Within r2SCAN meta-GGA, polar orthorhombic (Pca21) Hf0.5Zr0.5O2 with Si on 6.25% of the cation sites ((111) film at -1% biaxial strain, one quasi-random Hf15Zr15Si2O64 cell, uniform polarization reversal with oxygen crossing the cation planes, through Pbcm) (remark: the same calculation in r2SCAN+rVV10 missed its lab check; real films switch at far lower fields) is found to have an intrinsic Ec from the steepest slope of the path (forward) of 20.3 MV/cm and a backward-switching intrinsic Ec, from the steepest gradient of the energy–polarization path of 21.1 MV/cm.

Sn-substituted SiGe (F-43m, 0.926% Sn occupancy on the Si site, 2.2×10²⁰ cm⁻³) (ordered alloy, periodic array of neutral dopants, at the undoped r2SCAN lattice, no spin-orbit coupling) was studied in TASK on r2SCAN geometries (remark: not checked against measurements), where its position of the L conduction-band minimum relative to Ec before doping equals 0.541 eV and its shift of the L-point conduction band valley relative to EC after doping equals -0.006 eV.